DFT results

[PBEsol on r2SCAN geometries] molybdenum phosphide (MoP) (P-6m2), tantalum diffusing by the vacancy mechanism, on Mo's site, paired with a vacancy of Mo (remark: the same calculation in r2SCAN missed its lab check; a structure wasn't relaxed in its final electronic state): activation energy of diffusion at a fixed vacancy concentration = 4.19 eV
[DFT-PBEsol] a-InGaZnO4 (6.9 OH/nm²), band of the O-H stretch of OH bonded to Ga (one mode per cell) at the reacting site before the step O-H* + O-SiMe2(NMe2)* → (O)2SiMe2* + HNMe2 (earlier: SiMe2(NMe2)2 binds at O-H and loses NMe2 as HNMe2), 1.2 nm² cell (remark: not checked against measurements; one small patch, and a learned potential made the glass): infrared intensity (per cell, field normal to the surface) = 1.8 km/mol
[RPBE//rev-vdW-DF2] dissociation of adsorbed AlCl3 into adsorbed AlCl2 and Cl on Ni(111) (remark: this method puts whole depositions too far uphill): reaction energy (each species adsorbed separately) = -0.17 eV
[hybrid DFT (HSE06)] wurtzite gallium nitride (P63mc), K_Ga center, charge -1, spin 1/2, about Cs symmetry, nucleus: N with 3 Ga at 1.94 to 1.96 Å and 1 K at 2.33 Å, with the most spin: net p spin on the atom (in its PAW sphere) = 0.550 electrons
[HSE06 on r2SCAN geometries] 3C-SiC (F-43m) with Tl on 3.12% of the C sites (1.5×10²¹ cm⁻³), periodic array of neutral dopants, at the undoped r2SCAN lattice, no spin-orbit coupling (remark: not checked against measurements): magnetic moment per dopant = 1 μB, magnetic moment on Tl = 0.22 μB, magnetic moment on Tl's neighbors = 0.19 μB
[LAK on r2SCAN geometries] amorphous ternary oxide containing indium and gallium in a mole ratio of 2 to 1, O atom (bonded to 2 In and 1 Ga; 3.80 Å from the defect) at an O vacancy holding one H (charge +1; as H on metal; the missing O was bonded to 2 In and 1 Ga; nearest metals Ga at 1.9 Å, In at 2.1 Å, In at 2.2 Å, In at 3.4 Å and In at 3.6 Å) (remark: such values missed their lab check; a learned potential made the glass): quadrupole coupling C_Q of ¹⁷O = 4.37 MHz
[r2SCAN+rVV10] wurtzite-type Zn0.67Mg0.33O containing Ga at 4.17% of cation sites and charge-balancing cation vacancies at 2.08% of cation sites, stress-free, one quasi-random Zn29Mg16Ga2O48 cell: volume per cation site = 23.40 Å³, c/a ratio = 1.588, mean internal parameter u = 0.3860
[HSE06 on r2SCAN geometries] amorphous ternary oxide containing indium and gallium in a mole ratio of 1 to 5, Ga atom (bonded to 4 O at 1.85 to 1.94 Å), defect-free, quenched sample 7 (remark: such values missed their lab check; a learned potential made the glass): quadrupole coupling C_Q of ⁷¹Ga = -17.1 MHz
[r2SCAN on HSE06 geometries] cubic yttrium oxide (Ia-3), N_O–V_O complex, charge +2, spin 1/2, about C1 symmetry, nucleus: O with 4 Y at 2.16 to 2.35 Å, 3.13 Å from the atom with the most spin (remark: in a test radical the isotropic part was over 25% off the all-electron value): isotropic ¹⁷O hyperfine coupling a = -2.02 MHz, axial ¹⁷O hyperfine coupling b (A∥ = a + 2b) = -1.85 MHz
[DFT (r2SCAN)] Sb substituting for Cu at the Σ9 (221)[1-10] symmetric tilt grain boundary in fcc Cu, one Sb atom per 0.39 nm² of boundary, pulled along its normal at 0 K with the lateral lattice held, 80-site bicrystal 5.1 Å across at its narrowest with boundaries 12 Å apart, strain counted from the clean bicrystal's length: distance between the Cu-Cu neighbours that the load stretches most (at 0% strain) = 2.57 Å, radius of the largest void, to the nearest nucleus (at 0% strain) = 2.0 Å
[r2SCAN with HSE06 band edges] rhombohedral BaTiO3 (R3m), Mg on Ba's site (remark: a further charge may be stable): lowest stable charge = 0.00 e
[HSE06 on r2SCAN geometries] a-In–Ga–Zn–O with cation ratio In:Ga:Zn = 4:1:1, In atom (bonded to 6 O; 3.62 Å from the defect) at interstitial H (charge -1; as H on metal; nearest metals In at 1.8 Å, In at 3.1 Å, In at 3.4 Å, In at 3.5 Å and In at 3.5 Å) (remark: such values missed their lab check, which had only other elements; a learned potential made the glass; usually not the lowest form at this charge): quadrupole coupling C_Q of ¹¹⁵In = -199 MHz
[r2SCAN+rVV10] one H2 molecule on free-standing graphene with a four-atom hole (one C and its three neighbours) (remark: r2SCAN+rVV10 missed its lab check on the few such cases measured): energy relative to the free gas (at the transition state for passing through) = 1.05 eV, adsorption energy (in its physisorption well, negative if bound) = -0.052 eV, barrier to pass through the sheet from its physisorption well = 1.10 eV
[dielectric-dependent range-separated hybrid r2SCAN] substitutional Si on the S site in freestanding 1T-ZrS2 monolayer (remark: depends on the cell's size; one charge is never the lowest in HSE06 (negative U); a charge is only barely stable; such values missed their lab check): transition level above valence band (0/-1) = 2.20 eV, transition level below conduction band (0/-1) = 0.66 eV, transition level relative to the vacuum level (0/-1) = -5.31 eV
[DFT-PBEsol] SrZrO3 perovskite, Sr site shared with 1 La and 1 K per 8 formula units, lowest arrangement found, stress-free, space group Pm, pseudocubic axes a ≤ b ≤ c (remark: the same calculation in r2SCAN+rVV10 missed its lab check; the cell is polar, so this may be a frozen ferroelectric's response): soft-mode frequency along a = 113 cm-1, soft-mode frequency along b = 213 cm-1, soft-mode frequency along c = 152 cm-1, soft-mode share of the ionic permittivity along a = 0.19, soft-mode share of the ionic permittivity along b = 0.22, soft-mode share of the ionic permittivity along c = 0.11
[DFT-PBEsol] Si diffusion along the coincidence interface of Mo(110) with β-Si3N4(0001), matched at 15:2 surface cells, rotated by 19.5°, Si3N4 strained by 3.6% and 1.5% (remark: the same calculation in r2SCAN missed its lab check; an idealized interface): activation energy including any defect formation (along [-111]) = 3.68 eV, activation energy including any defect formation (along [1-12]) = 3.68 eV, activation energy in the easiest direction minus the bulk's = -0.39 eV, activation energy in the easiest direction minus the bulk's, plus the segregation energy = -0.93 eV
[rev-vdW-DF2] adsorbed 1,5-COD layer on Ir(100), 1.19 nm² cell, cod: 1,5-cyclooctadiene (remark: not checked against measurements; lies above a mixture of thinner and denser layers in rev-vdW-DF2): mean adsorption energy per adsorbate (negative if bound) (2.5 per nm²) = -2.16 eV
[DFT (r2SCAN)] diffusion of the pair of substitutional P and a vacancy on Si sites along the (131) twin boundary in C54 TiSi2, with a the shortest axis and c the longest (remark: not checked against measurements): migration barrier (along [10-1]) = 1.84 eV, migration barrier (in the plane, perpendicular to [10-1]) = 1.84 eV, migration barrier in the easiest direction minus the bulk's = 1.23 eV, migration barrier in the easiest direction minus the bulk's, plus the segregation energy = -0.18 eV
[r2SCAN+rVV10] zero-bias junction of FE Hf0.5Zr0.5O2(001) (Pca2_1) with Ta-terminated TaN(111) on both sides, 8 cation planes thick, ordered alloy, rock-salt TaN strained to fit the film, abrupt single-domain model, polarization counted from cubic fluorite, with 1 O removed for each outermost cation at its top interface (remark: not checked against measurements; an electrode reconstructed; such voltages were far off in lab checks, mostly with the wrong sign): built-in voltage (top electron barrier minus bottom, at zero displacement field) = -0.39 V
[r2SCAN+rVV10] hydroxylated bixbyite In2O3(111), with 3.4 bridging OH per nm², reaction O-H* + InCl3 → O-InCl2* + HCl (first ligand exchange), 1.78 nm² cell (remark: not checked against measurements): adsorption energy before reaction (negative if bound) = -2.83 eV, reaction energy (from the separated reactants to the separated products) = -0.57 eV, reaction energy (from the separated reactants to the separated products, at the best site found) = -0.79 eV, reaction energy (from the separated reactants to the adsorbed products, before desorption) = -1.05 eV, desorption energy of the gaseous product = 0.48 eV
[hybrid DFT (HSE06)] wurtzite aluminum nitride, Ca_Al–Sc_Al complex, charge +1, spin 1, about Cs symmetry, nucleus: N with 4 Al at 1.86 to 1.91 Å, 2.79 Å from the atom with the most spin, mean of 2 alike: principal ¹⁴N hyperfine value (smallest in size) = 0.41 MHz, principal ¹⁴N hyperfine value (middle in size) = 0.41 MHz, principal ¹⁴N hyperfine value (largest in size) = 5.71 MHz, core-polarization part of the isotropic ¹⁴N hyperfine coupling = -1.66 MHz
[HSE06 (relaxed in HSE06)] interstitial hydrogen in amorphous indium magnesium oxide (In:Mg = 5:1) (remark: a learned potential made the glass; the activation energy is too high, to judge by measurements on In-Ga-Zn oxides): standard deviation over samples of the long-range migration barrier from the deepest site (charge +1) = 0.22 eV
[DFT (r2SCAN)] amorphous ternary oxide containing indium and zinc in a mole ratio of 1 to 5, In atom (bonded to 5 O; to 6 O without the defect; 2.56 Å from the defect) at an O vacancy (charge +2; the missing O was bonded to 1 In and 3 Zn; nearest metals Zn at 2.0 Å, Zn at 2.2 Å, Zn at 2.5 Å, In at 2.6 Å and In at 3.3 Å) (remark: such values missed their lab check, which had only other elements; a learned potential made the glass; the sign means little, as η is near 1): quadrupole coupling C_Q of ¹¹⁵In = -150 MHz, field-gradient asymmetry η = 0.99
[LDA on PBEsol geometries] amorphous Ni36Al54N10 (a-Ni36Al54N10), melt-quenched (remark: a learned potential made the glass): density of states at the Fermi level = 0.32 states/(eV atom)